First-principles data

crystal  space group  theory  result
rhombohedral Ca4ZnO5  R-3m  DD-r2SCANH with spin-orbit coupling  minimum direct energy gap less the fundamental gap with the dielectric-dependent hybrid DD-r²SCANH 0.07 eV
GdAu2  I4/mmm  r2SCAN meta-GGA  A({001})/A_total from the Wulff construction 7.8 %